Calculated properties

Within LAK, Sr2HfS4 (Pbam) is found to have a theoretical smallest direct gap of 2.088 eV.
Hf2Sn (I4/mmm) was studied in PBEsol, where its C13 equals 83.02 GPa, its C33 equals 189.4 GPa, its C44 equals 93.24 GPa and its isotropic Poisson ratio (VRH) equals 0.323.
Within r²SCAN, Hg3HfTi2N6 (C2/m) is found to have an average volume per atom of 13.7 Å³/atom.
Within PBEsol, V5Zn (Cmmm) (remark: without LO-TO splitting) is found to have a highest optical phonon frequency at Γ of 301 1/cm.
VWRhPt (Pmmm) was studied in PBEsol+SOC, where its density of states within about 0.2 eV of the Fermi energy equals 0.570 states/eV per atom and its mean carrier speed at the Fermi energy equals 5.478 10⁵ m/s.
CsAuCdSe2 (Cmme) (+0.75% biaxial strain in the (001) plane) was studied in PBEsol, where its static ε_r equals 11.7.
C49 titanium disilicide (Cmcm) (+2% biaxial strain in the (100) plane) was studied in LDA (remark: without LO-TO splitting), where its highest optical phonon frequency at Γ equals 454 1/cm.
ordered Hg0.25Zn0.75Te0.25S0.75 (Cm) was studied in WC, where its formation energy equals -0.60 eV per atom.
Zr2WGe2Si4 (C222) was studied in r²SCAN, where its bulk resistivity at room temperature equals 20.0 μΩ·cm.
Ge4SSeTe2 (R3m) (-1% biaxial strain in the (0001) plane) was studied in r²SCAN, where its a equals 3.985 Å, its unit-cell parameter c equals 43.61 Å, its density equals 5.454 g/cc, its nearest-neighbor distance averaged over all atoms equals 2.681 Å, its shortest center-to-vertex distance in the Ge coordination polyhedron equals 2.564 Å and its longest center-to-vertex distance in the Ge coordination polyhedron equals 3.318 Å.
Within r²SCAN, Nb2CuCS2 (P3m1) is found to have an average volume per atom of 14.7 Å³/atom.
Cs2MoBr5 (P4/mmm) was studied in vdW-DF2 (remark: not the ground state), where its formation energy equals -1.50 eV per atom.
CsK5Bi2 (P3m1) was studied in PET-MAD-S 1.6 (machine-learned potential), where its average volume per atom equals 47.5 Å³/atom.
VCrIr3Mn3 (P-6m2) was studied in HISS (remark: doubtful: a missing or small moment may come from starting with too little spin, or none), where its density of states within about 0.2 eV of the Fermi energy equals 0.497 states/eV per atom.
Within rev-vdW-DF2, NaZnSH (R-3m) is found to have a formation energy of -0.71 eV per atom.
KLu2FeO6 (R-3) was studied in CHGNet 0.3.0+D3(BJ) (machine-learned potential) (remark: without LO-TO splitting), where its highest optical phonon frequency at Γ equals 712 1/cm.
Within RPA@r2SCAN, ZrAuIn (F-43m) is found to have a formation energy of -0.51 eV per atom.
Within PBEsol, ordered ZnS0.4Se0.4Te0.2 (R3m) is found to have a formation energy of -0.64 eV per atom.
Within PBEsol, LaYO4 (Cm) is found to have a theoretical band gap E_g of 3.53 eV.
Within r²SCAN, In3SnGe2Sb3 (R3) is found to have a density of 6.619 g/cc, a nearest-neighbor distance averaged over all atoms of 2.878 Å, an a of 7.208 Å, a unit-cell parameter c of 16.29 Å, an average distance from Sn to its 6 nearest neighbors of 3.030 Å and an average distance from Ge to its 6 nearest neighbors of 2.900 Å.
Ba2F2ClBr (P4mm) was studied in PET-MAD-S 1.6 (machine-learned potential), where its average volume per atom equals 24.5 Å³/atom.
LaYMo2N6 (Amm2) (-0.75% biaxial strain in the (010) plane) was studied in HSE06, where its theoretical smallest direct gap equals 1.902 eV.
Within PBEsol, InAg4Sn (C2/m) is found to have an average volume per atom of 18.8 Å³/atom.
ordered AlP0.25As0.75 (Amm2) (at 4 GPa) was studied in r²SCAN, where its longest center-to-vertex distance in the As coordination polyhedron equals 2.423 Å and its ΔV/V equals -4.452 %.